Computed values

1. Zn12Sb5As3O24 in P1: HSE06 hybrid DFT (remark: doubtful: it includes the strain energy of another functional's geometry) E_mix (ref. Zn₃As₂O₆ and Zn₃Sb₂O₆, both P21/c) -0.962 meV per atom